DFT results

Crystal & Case & Theory & Remark & BE(Zn 2p3/2) relative to E_vac of the surface prior to adsorption (single-line experimental calibration) [eV] \\
\hline
hydroxylated wurtzite ZnO(0001) with a bridging OH density of 5.6 × 10¹⁴ cm⁻² & surface Zn atom (bonded to 3 O, and to N of the adsorbate; 1.2 Å below the adsorbate-free surface's top heavy atom) beside the adsorbed product of the step O-SnMe(NMe2)2* + H2O → O-SnMe(NMe2)(OH)* + HNMe2 (earlier: SnMe(NMe2)3 binds at O-H and loses NMe2 as HNMe2), coverage 0.92 per nm² & HSE06 ΔSCF on r2SCAN+rVV10 geometries & its lab check passed, but had no case like this; the slab has an unscreened polarization field; the slab's own field lowers the top's lines by roughly 0.2 eV against the substrate's; its calibration, in a metal, may not carry over; the product may have lower forms & 1024.35 \\